Simulation summary

According to PBEsol + Boltzmann transport, fcc Ir(111) with 7.8 O atoms per nm², deposited at random and annealed (mean of 2 samples, 102 Å² surface cell) (remark: the same calculation in r2SCAN missed its lab check) has a fraction of drift momentum lost in surface scattering, 1 - p (0 if specular) of 0.933 and a surface-scattering contribution to the resistivity–thickness product per surface, thick-film limit of 5.48 μΩ cm nm. At the PBEsol + Boltzmann transport level, fcc Cu(110) with an O coverage of 3.7 atoms/nm², randomly deposited and annealed (2 structures sampled and averaged, surface repeat unit of 108 Å²) (remark: the same calculation in r2SCAN missed its lab check) shows a fraction of drift momentum lost in surface scattering, 1 - p (0 if specular) of 0.625, a resistivity size-effect coefficient per surface, Δρ × t, thick-film limit, average over current directions of 8.19 μΩ cm nm, a surface-scattering contribution to the resistivity–thickness product per surface, thick-film limit, current along [1-10] of 7.86 μΩ cm nm and a surface-scattering contribution to the resistivity–thickness product per surface, thick-film limit, current along [001] of 8.52 μΩ cm nm. At the r²SCAN + Boltzmann transport level, hexagonal close-packed Ru(11-20) with one F adsorbate per cell (cell cross-section parallel to the surface: 80 Å²) (remark: this method missed its lab check) shows a fraction of drift momentum lost in surface scattering, 1 - p (0 if specular) of 0.720, a resistivity size-effect coefficient per surface, Δρ × t, thick-film limit, average over current directions of 5.54 μΩ cm nm, a surface-scattering contribution to the resistivity–thickness product per surface, thick-film limit, current along [0001] of 2.94 μΩ cm nm, a surface-scattering contribution to the resistivity–thickness product per surface, thick-film limit, current along [1-100] of 8.14 μΩ cm nm, a per-defect diffuse scattering cross section of 7.3 Å² and an increase in ρt over the clean surface, normalized to 1 defect per nm² of 0.56 μΩ cm nm. At the LAK + Boltzmann transport level, Si/IrAl(110), CsCl-type substrate, one adsorbed Si atom per cell (cell cross-section parallel to the surface: 101 Å²) (remark: the same calculation in r2SCAN missed its lab check on pure metals; a wider cell would probably scatter more) shows a fraction of drift momentum lost in surface scattering, 1 - p (0 if specular) of 0.328, a resistivity size-effect coefficient per surface, Δρ × t, thick-film limit, average over current directions of 16.03 μΩ cm nm, a surface-scattering contribution to the resistivity–thickness product per surface, thick-film limit, current along [001] of 6.39 μΩ cm nm, a surface-scattering contribution to the resistivity–thickness product per surface, thick-film limit, current along [1-10] of 25.97 μΩ cm nm, a per-defect diffuse scattering cross section of 4.4 Å² and an increase in ρt over the clean surface, normalized to 1 defect per nm² of 2.14 μΩ cm nm. At the PBEsol + Boltzmann transport level, Al-terminated CsCl-type RuAl(100) roughened by a half-monolayer strip of its own atoms between two straight steps (step edges separated by terraces of approximately 14.9 Å, cell area in the surface plane 89 Å²) (remark: the same calculation in r2SCAN missed its lab check on pure metals) shows a fraction of drift momentum lost in surface scattering, 1 - p (0 if specular) of 0.271, a resistivity size-effect coefficient per surface, Δρ × t, thick-film limit, average over current directions of 2.29 μΩ cm nm, a single-surface contribution to Δρ·d in a thick film with [010] current parallel to the steps of 0.64 μΩ cm nm and a surface-induced resistivity increment times thickness, Δρs·d, per surface (thick film, transport along [001], perpendicular to the steps) of 4.00 μΩ cm nm. According to LAK + Boltzmann transport, Si-terminated C54 TiSi2(010) with 16.0 O atoms per nm², deposited at random and annealed (mean of 2 samples, cut with its top layer 0.72 Å above the next (Ti) layer, 163 Å² surface cell, with a the shortest axis and c the longest) (remark: the same calculation in r2SCAN missed its lab check on pure metals; the bare face reconstructs in this cell) has a fraction of drift momentum lost in surface scattering, 1 - p (0 if specular) of 0.788, a resistivity size-effect coefficient per surface, Δρ × t, thick-film limit, average over current directions of 15.26 μΩ cm nm, a surface-scattering contribution to the resistivity–thickness product per surface, thick-film limit, current along [100] of 14.68 μΩ cm nm and a surface-scattering contribution to the resistivity–thickness product per surface, thick-film limit, current along [001] of 15.86 μΩ cm nm. According to r²SCAN + Boltzmann transport, sulfur adsorption system on bcc molybdenum (100) with one adsorbed atom per cell (cell cross-section parallel to the surface: 159 Å²) (remark: this method missed its lab check; the bare face reconstructs in this cell) has a fraction of drift momentum lost in surface scattering, 1 - p (0 if specular) of 0.719, a surface-scattering contribution to the resistivity–thickness product per surface, thick-film limit of 9.20 μΩ cm nm, a per-defect diffuse scattering cross section of 13.6 Å² and an increase in ρt over the clean surface, normalized to 1 defect per nm² of 1.74 μΩ cm nm. According to PBEsol + Boltzmann transport, CsCl-type RhAl(110) roughened by 0.75 monolayer of its own atoms on random lattice sites (mean of 2 samples, 100 Å² surface cell) (remark: the same calculation in r2SCAN missed its lab check on pure metals; a wider cell would probably scatter more) has a fraction of drift momentum lost in surface scattering, 1 - p (0 if specular) of 0.599, a resistivity size-effect coefficient per surface, Δρ × t, thick-film limit, average over current directions of 16.60 μΩ cm nm, a surface-scattering contribution to the resistivity–thickness product per surface, thick-film limit, current along [001] of 21.35 μΩ cm nm and a surface-scattering contribution to the resistivity–thickness product per surface, thick-film limit, current along [1-10] of 11.85 μΩ cm nm. At the PBEsol + Boltzmann transport level, CsCl-type OsAl(110) with a flat, clean surface (primitive surface cell) (remark: the same calculation in r2SCAN missed its lab check on pure metals; the bare face reconstructs in a wider cell) shows a fraction of drift momentum lost in surface scattering, 1 - p (0 if specular) of 0.519, a resistivity size-effect coefficient per surface, Δρ × t, thick-film limit, average over current directions of 5.63 μΩ cm nm, a surface-scattering contribution to the resistivity–thickness product per surface, thick-film limit, current along [001] of 0.57 μΩ cm nm, a surface-scattering contribution to the resistivity–thickness product per surface, thick-film limit, current along [1-10] of 10.72 μΩ cm nm, a surface diffuseness 1 − p of the unrelaxed structure (0 = fully specular) of 0.503 and a resistivity increase due to surface scattering times film thickness, per surface, for thick films with specularity set to zero of 10.85 μΩ cm nm. At the PBEsol+SOC + Boltzmann transport level, the bcc W(110) surface with randomly deposited O at a coverage of 4.4 atoms/nm² after annealing (2 structures sampled and averaged, surface repeat unit of 114 Å²) (remark: the same calculation in r2SCAN missed its lab check) shows a fraction of drift momentum lost in surface scattering, 1 - p (0 if specular) of 0.613, a resistivity size-effect coefficient per surface, Δρ × t, thick-film limit, average over current directions of 9.67 μΩ cm nm, a surface-scattering contribution to the resistivity–thickness product per surface, thick-film limit, current along [001] of 11.18 μΩ cm nm and a surface-scattering contribution to the resistivity–thickness product per surface, thick-film limit, current along [1-10] of 8.15 μΩ cm nm. At the r²SCAN + Boltzmann transport level, Al-terminated θ-CuAl2(110) with one adsorbed Ti atom per cell (cut with its top layer 1.35 Å above the next (Al) layer, termination variant 1, 163 Å² surface cell) (remark: this method missed its lab check on pure metals) shows a fraction of drift momentum lost in surface scattering, 1 - p (0 if specular) of 0.578, a resistivity size-effect coefficient per surface, Δρ × t, thick-film limit, average over current directions of 7.58 μΩ cm nm, a surface-scattering contribution to the resistivity–thickness product per surface, thick-film limit, current along [001] of 6.60 μΩ cm nm, a surface-scattering contribution to the resistivity–thickness product per surface, thick-film limit, current along [1-10] of 8.56 μΩ cm nm, a per-defect diffuse scattering cross section of 31.3 Å² and an increase in ρt over the clean surface, normalized to 1 defect per nm² of 4.10 μΩ cm nm. At the PBEsol + Boltzmann transport level, Pnma Rh2Si(010) with one adsorbed Cl atom per cell (cell cross-section parallel to the surface: 80 Å²) (remark: the same calculation in r2SCAN missed its lab check on pure metals; a wider cell would probably scatter more) shows a fraction of drift momentum lost in surface scattering, 1 - p (0 if specular) of 0.665, a resistivity size-effect coefficient per surface, Δρ × t, thick-film limit, average over current directions of 15.10 μΩ cm nm, a surface-scattering contribution to the resistivity–thickness product per surface, thick-film limit, current along [100] of 20.19 μΩ cm nm, a surface-scattering contribution to the resistivity–thickness product per surface, thick-film limit, current along [001] of 10.02 μΩ cm nm, a per-defect diffuse scattering cross section of 18.5 Å² and an increase in ρt over the clean surface, normalized to 1 defect per nm² of 4.21 μΩ cm nm. At the PBEsol + Boltzmann transport level, flat (010) face of PtSi in the MnP structure, with no adatoms or overlayer (cell cross-section parallel to the surface: 134 Å²) (remark: the same calculation in r2SCAN missed its lab check on pure metals) shows a fraction of drift momentum lost in surface scattering, 1 - p (0 if specular) of 0.293, a resistivity size-effect coefficient per surface, Δρ × t, thick-film limit, average over current directions of 8.75 μΩ cm nm, a surface-scattering contribution to the resistivity–thickness product per surface, thick-film limit, current along [100] of 11.36 μΩ cm nm, a surface-scattering contribution to the resistivity–thickness product per surface, thick-film limit, current along [001] of 6.24 μΩ cm nm, a surface diffuseness 1 − p of the unrelaxed structure (0 = fully specular) of 0.286 and a resistivity increase due to surface scattering times film thickness, per surface, for thick films with specularity set to zero of 29.93 μΩ cm nm. At the LAK + Boltzmann transport level, fcc Rh(511) with a flat, clean surface (primitive surface cell) (remark: the same calculation in r2SCAN missed its lab check) shows a fraction of drift momentum lost in surface scattering, 1 - p (0 if specular) of 0.790, a resistivity size-effect coefficient per surface, Δρ × t, thick-film limit, average over current directions of 5.11 μΩ cm nm, a surface-scattering contribution to the resistivity–thickness product per surface, thick-film limit, current along [01-1] of 4.05 μΩ cm nm, a surface-scattering contribution to the resistivity–thickness product per surface, thick-film limit, current along [2-5-5] of 6.16 μΩ cm nm, a surface diffuseness 1 − p of the unrelaxed structure (0 = fully specular) of 0.760 and a resistivity increase due to surface scattering times film thickness, per surface, for thick films with specularity set to zero of 6.46 μΩ cm nm. According to PBEsol + Boltzmann transport, MnP-type PdSi(010) roughened by 0.5 monolayer of its own atoms on random lattice sites (mean of 2 samples, 137 Å² surface cell) (remark: the same calculation in r2SCAN missed its lab check on pure metals) has a fraction of drift momentum lost in surface scattering, 1 - p (0 if specular) of 0.912, a resistivity size-effect coefficient per surface, Δρ × t, thick-film limit, average over current directions of 21.34 μΩ cm nm, a surface-scattering contribution to the resistivity–thickness product per surface, thick-film limit, current along [100] of 16.07 μΩ cm nm and a surface-scattering contribution to the resistivity–thickness product per surface, thick-film limit, current along [001] of 26.63 μΩ cm nm. According to PBEsol + Boltzmann transport, the (110) surface of fluorite PtAl2 with one F adatom per cell (cell cross-section parallel to the surface: 148 Å²) (remark: the same calculation in r2SCAN missed its lab check on pure metals) has a fraction of drift momentum lost in surface scattering, 1 - p (0 if specular) of 0.450, a resistivity size-effect coefficient per surface, Δρ × t, thick-film limit, average over current directions of 6.52 μΩ cm nm, a surface-scattering contribution to the resistivity–thickness product per surface, thick-film limit, current along [1-10] of 5.53 μΩ cm nm, a surface-scattering contribution to the resistivity–thickness product per surface, thick-film limit, current along [001] of 7.53 μΩ cm nm, a per-defect diffuse scattering cross section of 13.6 Å² and an increase in ρt over the clean surface, normalized to 1 defect per nm² of 1.98 μΩ cm nm. At the PBEsol + Boltzmann transport level, Al-terminated CsCl-type NiAl(100) with one adsorbed O atom per cell (131 Å² surface cell) (remark: the same calculation in r2SCAN missed its lab check on pure metals) shows a fraction of drift momentum lost in surface scattering, 1 - p (0 if specular) of 0.235, a surface-scattering contribution to the resistivity–thickness product per surface, thick-film limit of 2.69 μΩ cm nm, a per-defect diffuse scattering cross section of 27.7 Å² and an increase in ρt over the clean surface, normalized to 1 defect per nm² of 3.18 μΩ cm nm. At the r²SCAN + Boltzmann transport level, Si-terminated MnP-type NiSi(001) roughened by a half-monolayer strip of its own atoms between two straight steps (cut with its top layer 0.59 Å above the next (Ni) layer, steps about 15.3 Å apart, 103 Å² surface cell) (remark: this method missed its lab check on pure metals; the bare face reconstructs in a wider cell) shows a fraction of drift momentum lost in surface scattering, 1 - p (0 if specular) of 0.404, a resistivity size-effect coefficient per surface, Δρ × t, thick-film limit, average over current directions of 7.14 μΩ cm nm, a single-surface contribution to Δρ·d in a thick film with [010] current parallel to the steps of 7.84 μΩ cm nm and a surface-induced resistivity increment times thickness, Δρs·d, per surface (thick film, transport along [100], perpendicular to the steps) of 6.47 μΩ cm nm. According to r²SCAN + Boltzmann transport, D513 Ni2Al3(11-20) with a flat, clean surface (135 Å² surface cell) (remark: this method missed its lab check on pure metals) has a fraction of drift momentum lost in surface scattering, 1 - p (0 if specular) of 0.084, a resistivity size-effect coefficient per surface, Δρ × t, thick-film limit, average over current directions of 2.55 μΩ cm nm, a surface-scattering contribution to the resistivity–thickness product per surface, thick-film limit, current along [0001] of 2.50 μΩ cm nm, a surface-scattering contribution to the resistivity–thickness product per surface, thick-film limit, current along [1-100] of 2.59 μΩ cm nm, a surface diffuseness 1 − p of the unrelaxed structure (0 = fully specular) of 0.090 and a resistivity increase due to surface scattering times film thickness, per surface, for thick films with specularity set to zero of 30.41 μΩ cm nm. According to LAK + Boltzmann transport, IrAl(110) substrate with the CsCl-type structure and a thin melt-quenched TiN coating (layer atom density 43 per nm², sample mean (N = 2), simulation cell area 101 Å²) (remark: the same calculation in r2SCAN missed its lab check on pure metals; a learned potential made the layer; so thin a layer can crystallize, which makes the result depend on the cell; a wider cell would probably scatter more) has a fraction of drift momentum lost in surface scattering, 1 - p (0 if specular) of 0.396, a resistivity size-effect coefficient per surface, Δρ × t, thick-film limit, average over current directions of 19.35 μΩ cm nm, a surface-scattering contribution to the resistivity–thickness product per surface, thick-film limit, current along [001] of 6.95 μΩ cm nm and a surface-scattering contribution to the resistivity–thickness product per surface, thick-film limit, current along [1-10] of 32.15 μΩ cm nm. At the PBEsol + Boltzmann transport level, O/Al(111) (fcc) with one O adatom per cell (cell cross-section parallel to the surface: 111 Å²) (remark: the same calculation in r2SCAN missed its lab check) shows a fraction of drift momentum lost in surface scattering, 1 - p (0 if specular) of 0.623, a surface-scattering contribution to the resistivity–thickness product per surface, thick-film limit of 5.57 μΩ cm nm, a per-defect diffuse scattering cross section of 14.8 Å² and an increase in ρt over the clean surface, normalized to 1 defect per nm² of 1.32 μΩ cm nm.